Calculated properties

compound  system  theory  remark  result
bare α-Al2O3(0001)  reaction SiH2(NEt2)2 → SiH2(NEt2)* + NEt2* (dissociative adsorption), calculated in a cell of 1.37 square nanometers  r2SCAN+rVV10  -  length of the new Si-O bond in the product 1.76 Å; length of the new N-Al bond in the product 1.81 Å
H-covered Si(001)-2×1, strained by +1.5% in its plane  neutral N atom on Si's site, 2.44 nm² cell  r2SCAN+rVV10  includes a rearrangement of the surface  mean length of the N atom's bonds to the host (in the top atomic layer) 1.99 Å; mean length of the N atom's bonds to the host (in the third atomic layer (between the dimer rows)) 1.85 Å; mean length of the N atom's bonds to the host (in the third atomic layer (under a dimer row)) 1.82 Å; mean length of the N atom's bonds to the host (in the fourth atomic layer (between the dimer rows)) 1.85 Å; mean length of the N atom's bonds to the host (in the fourth atomic layer (under a dimer row)) 1.84 Å; mean length of the N atom's bonds to the host (in the sixth atomic layer) 1.85 Å
hydroxylated monoclinic ZrO2(-111) surface (4.5 bridging OH/nm²)  N atom (bonded to 2 N, and to Zr of the surface) of intact adsorbed benzotriazole, θ = 0.75 nm⁻²  HSE06 ΔSCF on r2SCAN+rVV10 geometries  not checked against measurements; at best metastable, as a reacted form is lower; a bond of the surface opens  core-level N 1s binding-energy shift (relative to N bonded to 2 N in gaseous benzotriazole) -0.55 eV
zinc(II) oxide  Cu-Na pair (Cu_Zn–Na_Zn), charge -1, spin 1/2, about Cs symmetry, nucleus: Na with 4 O at 2.18 to 2.22 Å, part of the defect, 3.11 Å from the atom with the most spin  r2SCAN on HSE06 geometries  the isotropic part lacks core polarization  isotropic ²³Na hyperfine coupling a -0.52 MHz; axial ²³Na hyperfine coupling b (A∥ = a + 2b) 0.63 MHz
clean Pt(111)  ordered monolayer of the carboxylic acid C19H38O2 (R-COOH → RCOO* + ½ H2, R = octadecyl), molecular coverage 3.75 nm⁻², 1 per periodic cell  rev-vdW-DF2  this kind of calculation missed its lab check  monolayer thickness (from the uncoated surface's top atom to the molecules', not counting H) 17.7 Å
NH2/H-terminated AlN(10-10) (one NH2 on each surface Al, one H on each surface N)  band of the Hf-N stretch of NH bonded to Al and Hf (mixed with the Hf-N stretch of NH2 bonded to Hf; one mode per cell) at the reacting site before the step N-H* + N-Hf(NH2)3* → (N)2Hf(NH2)2* + NH3 (earlier: HfCl4 binds at N-H and loses Cl as HCl, then NH3 replaces the grafted group's Cl with NH2, releasing HCl (three times)), cell covering 0.9 square nanometres  rev-vdW-DF2  less sure, as it couples to atoms that were held  harmonic wavenumber 547 cm-1
initially bare Ta(110), after adsorbing 4.3 O per nm²  0.92 nm² cell  rev-vdW-DF2//r2SCAN+rVV10  r2SCAN+rVV10 missed its lab check on level shifts  work function 4.51 eV; change in work function from the unmodified surface -0.43 eV
SiO2/Si3N4 interface  Si atom (bonded to 4 O at 1.58 to 1.80 Å; 2.7 Å from the defect's centre; 3.3 Å into the amorphous SiO2 from the interface) at an O vacancy (charge +2; 5.2 Å into the amorphous SiO2 from the interface) in a stack  HSE06 ΔSCF  atoms' shifts narrowly missed their lab check; one small model of the interface; the frozen core made Si's shifts 12% too large in test molecules; not converged with the cell's size  core-level Si 2p binding-energy shift (relative to the same atom without the defect) 1.80 eV